In4Cu2Au [P-1, #2]
functional: r²SCAN
density of states within about 0.4 eV of the Fermi level: 0.339 states/eV per atom

AlAu2Ti [Fm-3m, #225], Pt_Au, site fraction 1/16
functional: OFR2
density of states within about 0.4 eV of the Fermi level: 0.571 states/eV per atom

RbCdIrCl6 [P312], (11-20) surface, 13.0 Å film
functional: GGA-PBEsol
surface energy: 0.38 J/m2

NiSc2As (010) surface [Amm2, #38], film thickness 3.7 Å
functional: r²SCAN
work function: 3.36 eV

Ag4PdMg5 [P4/mmm, #123]
functional: r2SCAN+SOC
density of states within about 0.2 eV of the Fermi level: 0.296 states/eV per atom

Al2InP3 [P3m1, #156], Zn_Al (site 4 of 4), site fraction 1/16
functional: r²SCAN
lattice constant a: 3.952 Å
lattice constant c: 19.66 Å
mean distance from the doped site to its 4 nearest neighbours: 2.386 Å
change in volume per atom: -0.219 %

RhMnAs (11-20) surface [P6_3mc, #186], film thickness 8.1 Å
functional: GGA-PBEsol
mean distance to the nearest neighbour: 2.436 Å
distance between the film's outermost nuclei: 6.491 Å
shortest distance between two atoms: 2.405 Å

Y4P3Se [I4/mmm], Hf substituting for Y (next to 5 P and 1 Se), 1 in 16
functional: r2SCAN-L
density of states within about 0.4 eV of the Fermi level: 0.257 states/eV per atom